Relaxed structures from a DFT study of the reaction MoF5* → MoF4* + F* on Si-terminated tetragonal MoSi2(112) precovered with 6.5 CH3 per nm²

They can include metastable forms and reference structures, such as a clean host or a free molecule. Learned potentials proposed many of the starting structures, and made any amorphous part.

A slab (C8H24Mo24Si60), relaxed in rev-vdW-DF2 with the first 48 atoms held:
116
Lattice="12.8556 0 0 -3.222 9.6417 0 0 0 25" pbc="T T F"
Si 3.178 3.18 6
Si 9.606 3.18 6
Si -0.039 6.394 6
Si 6.389 6.394 6
Si 3.172 9.608 6
Si 9.6 9.608 6
Si 5.609 2.397 6.673
Si 12.036 2.397 6.673
Si 2.392 5.611 6.673
Si 8.82 5.611 6.673
Si -0.825 8.825 6.673
Si 5.603 8.825 6.673
Mo 1.581 1.583 7.321
Mo 8.009 1.583 7.321
Mo 4.793 4.797 7.321
Mo 11.22 4.797 7.321
Mo 1.576 8.011 7.321
Mo 8.004 8.011 7.321
Si 3.982 0.769 7.968
Si 10.41 0.769 7.968
Si 0.765 3.983 7.968
Si 7.193 3.983 7.968
Si 3.977 7.197 7.968
Si 10.404 7.197 7.968
Si 3.196 3.199 8.641
Si 9.624 3.199 8.641
Si -0.02 6.413 8.641
Si 6.407 6.413 8.641
Si 3.191 9.627 8.641
Si 9.619 9.627 8.641
Mo 5.597 2.385 9.289
Mo 12.024 2.385 9.289
Mo 2.38 5.599 9.289
Mo 8.808 5.599 9.289
Mo -0.836 8.813 9.289
Mo 5.591 8.813 9.289
Si 1.57 1.571 9.937
Si 7.997 1.571 9.937
Si 4.781 4.785 9.937
Si 11.209 4.785 9.937
Si 1.564 7.999 9.937
Si 7.992 7.999 9.937
Si 4 0.787 10.609
Si 10.428 0.787 10.609
Si 0.784 4.001 10.609
Si 7.212 4.001 10.609
Si 3.995 7.215 10.609
Si 10.423 7.215 10.609
Mo 9.607 3.197 11.21
Mo 9.602 9.623 11.223
Mo 6.408 0.004 11.256
Mo 3.206 3.195 11.255
Mo -0.026 6.399 11.252
Mo 6.43 6.402 11.299
Si -0.799 8.782 11.843
Si 5.614 2.404 11.89
Si 11.992 2.377 11.906
Si 2.397 5.625 11.869
Si 5.61 8.845 11.888
Si 8.802 5.6 11.968
Si 1.55 1.639 12.62
Si -1.563 4.749 12.616
Si 8.051 1.642 12.651
Si 4.77 4.785 12.747
Si 8.065 8.051 12.7
Si 1.552 8.004 12.809
Mo 3.991 0.802 13.139
Mo 0.811 3.998 13.114
Mo -2.386 7.218 13.126
Mo 3.974 7.233 13.082
Mo 10.432 0.811 13.162
Mo 7.22 3.969 13.237
Si 3.153 3.186 13.834
Si -0.051 6.358 13.85
Si 6.248 6.551 13.808
Si 3.182 9.62 13.81
Si -1.208 9.268 14.169
Si 9.704 5.142 14.447
Si 9.234 9.324 14.448
Si -0.693 2.338 14.466
Si 5.587 2.341 14.507
Si 9.359 2.776 14.468
Si 2.373 5.728 14.479
Si 5.493 8.941 14.549
H 7.082 4.4 15.236
C 6.766 5.5 15.312
H 5.838 5.436 15.905
H 7.548 5.984 15.911
H 8.228 1.536 16.289
C 8.866 2.429 16.29
C -0.38 2.585 16.343
C 10.026 5.497 16.31
C 8.901 8.906 16.287
C 5.351 2.358 16.407
H -1.757 5.276 16.45
C 2.415 5.735 16.387
H 8.299 7.988 16.353
H 0.632 2.199 16.549
H -0.368 3.665 16.549
H 9.882 6.557 16.543
C 5.38 8.687 16.457
H 4.452 1.77 16.642
H 8.289 3.247 16.742
H 3.425 5.476 16.741
H 2.182 6.751 16.744
H 5.594 7.637 16.708
H 11.557 0.065 16.779
H 5.208 3.381 16.788
H 1.695 5.026 16.82
H 9.84 8.75 16.84
H 4.357 8.905 16.801
H 6.212 1.917 16.93
H 9.734 2.222 16.932
H 11.767 2.099 17.025
H 9.455 4.881 17.016
H 6.082 9.321 17.012
